First-principles data

compound	space group	functional	remark	net magnetization [μB/atom]
SrLaO2Br	Cmcm	r²SCAN	-	0.00
wolframite-type MgWO4	-	r2SCANh	-	0.00
CuGa5Te8	P-42m	r²SCAN	-	0.00
Sr2NiUO6	P21/c	HSEsol	the magnetic order is undecided	0.00
Na2MgHf(PO4)2(SO4)	Cc	PBE0	-	0.00
KLaO2	R-3m	r2SCAN+rVV10	-	0.00
AgCr2Se4	Fd-3m	r²SCAN	-	0.77
tetragonal AgInS2	-	HSE06+D3	-	0.00
Ca2GeSiN4	I-42m	r²SCAN	-	0.00
La5ZnPb3	P63/mcm	r²SCAN	-	0.28
Pd5Te7	C2/m	r²SCAN	-	0.00
ScRu2B3	Cmcm	r²SCAN	the magnetic order is undecided	0.01
Pt2Al3	P-3m1	r²SCAN	-	0.00
Bi24O33(AsO4)2	P222	r²SCAN	-	0.00
Cs2SnP2	Ibam	r2SCAN+rVV10	-	0.00
Li2ZnSiTe4	I-42m	r²SCAN	-	0.00